gaseous SbOBr, name: bromooxoantimony by ωB97X-D3(BJ) => Sb–O interatomic distance 1.785 Å, Sb–Br interatomic distance 2.490 Å, θ_Br-Sb-O 104 deg
gaseous SbOBr2, name: dibromooxoantimony by ωB97X-D3(BJ) => Sb–O interatomic distance 1.933 Å, centre-to-ligand Sb–Br distance 2.467 Å, Br–Sb–Br valence angle 97 deg, smallest Br–Sb–O valence angle 98 deg, maximum Br-Sb-O angle 99 deg
second intermediate in the aqueous cleavage of the Sb-O bond of Sb(OH)2-OSb(OH)2 (a cluster model of the native oxide of a III-V compound of Sb) by water, 3 further explicit waters, in pure water, associative path; at this point: adduct by B3LYP-D4/C-PCM => Sb–O_LG distance (LG: leaving group) 2.209 Å
the third transition state in the aqueous cleavage of the Sb-O bond of Sb(OH)2-OSb(OH)2 (a cluster model of the native oxide of a III-V compound of Sb) by acid hydrolysis with H3O⁺, 3 further explicit waters, etchant at 1 mol/L, associative path; at this point: H transfer by B3LYP-D4/C-PCM => Sb–O_LG distance (LG: leaving group) 2.559 Å, magnitude of the imaginary frequency ν‡ 682 1/cm
gaseous SbOF3⁺, doublet, cation of: trifluorooxoantimony by ωB97X-D3(BJ) => Sb–O interatomic distance 1.914 Å, centre-to-ligand Sb–F distance 1.818 Å, min ∠F-Sb-F 107 deg, ∠(F–Sb–F)_max 110 deg, smallest F–Sb–O valence angle 110 deg, maximum F-Sb-O angle 114 deg
third transition state in the aqueous cleavage of the Sb-O bond of Sb(OH)2-OSb(OH)2 (a cluster model of the native oxide of a III-V compound of Sb) by water, 3 further explicit waters, in pure water, associative path; at this point: 2 H transfers by B3LYP-D4/C-PCM => Sb–O_LG distance (LG: leaving group) 2.297 Å, magnitude of the imaginary frequency ν‡ 768 1/cm
gaseous Sb(OH)2, name: dihydroxoantimony by ωB97X-D3(BJ) => centre-to-ligand Sb–O distance 1.960 Å, O–Sb–O valence angle 97 deg
intermediate in the aqueous cleavage of the Sb-O bond of Sb(OH)2-OSb(OH)2 (a cluster model of the native oxide of a III-V compound of Sb) by OH⁻, 3 further explicit waters, etchant at 1 mol/L, associative path; at this point: adduct by B3LYP-D4/C-PCM => Sb–O_LG distance (LG: leaving group) 2.024 Å